Sr3Cu2O5 in Immm, N substituting for O (site 2 of 3), 1 in 25 by SevenNet-0 (machine-learned potential) => substitution energy 4.53 eV
(0 1 0) ScHf3Pt2 surface in Pmc2_1, 8.1 Å thick layer by r2SCAN+SOC => density of states within about 0.2 eV of the Fermi level 0.975 states/eV per atom
Ta9VGe6 in Amm2, neutral Ta vacancy (next to 6 Ge, 7 Ta and 1 V), 32-atom cell by HSE06 => density of states within about 0.4 eV of the Fermi level 0.378 states/eV per atom
(1 1 0) MgZrNi2 surface in Fm-3m, 8.7 Å thick layer by LDA => work function 4.05 eV
(1 1 0) MgGa2 surface in I4/mmm, 6.4 Å thick layer by PBEsol (remark: doubtful) => density of states within about 0.2 eV of the Fermi level 0.397 states/eV per atom
V2O5 in P2_1/c, two-dimensional (2D) nanosheet, number of layers: 2 by r2SCAN+D3(BJ) => mean electron effective mass 1.02 m_e
(1 0 1) Ti4Fe surface in I4/m, 11.0 Å thick layer by PBEsol => density of states within about 0.2 eV of the Fermi level 1.177 states/eV per atom
thortveitite-type Sc2Ge2O7, manganese incorporated on the germanium sublattice, substitution level 1/6 by r²SCAN => calculated widest gap near the Fermi level 1.398 eV, calculated gap between filled and empty levels 1.398 eV
(1 0 0) Ru2Rh3Pt4 surface in C2/m, 16.4 Å thick layer by r2SCAN+SOC => work function 5.04 eV
In5NP3As in Cm, (010) surface, 6.1 Å film by PET-OMAD-S+D3(BJ) (machine-learned potential) => surface energy 0.96 J/m2
Na2SrSnI6 in R3, cesium incorporated on the sodium sublattice (site 2 of 2), substitution level 1/6 by HSE06 => calculated widest gap near the Fermi level 3.630 eV, calculated gap between filled and empty levels 3.630 eV
Au4Ag in I4/mmm, indium incorporated on the silver sublattice, substitution level 1/5 by vdW-DF-cx (remark: doubtful: it includes the strain energy of another functional's geometry) => substitution energy -0.40 eV
(11-20) Pb2SnSeTe2 surface in P3m1, 11.1 Å thick layer by PBEsol => surface energy 0.40 J/m2
(11-20) In3GaP2Sb2 surface in R3m, 4.3 Å thick layer by HSE06 => electron affinity 3.47 eV
Pd5Ni2 in I4/mmm, (100) surface, 6.7 Å film by r²SCAN (remark: doubtful: it includes the strain energy of another functional's geometry) => surface energy 1.84 J/m2
(1 1 0) Ga2SnTe surface in I-42d, 10.9 Å thick layer by PET-OMat-S (machine-learned potential) => surface energy 0.37 J/m2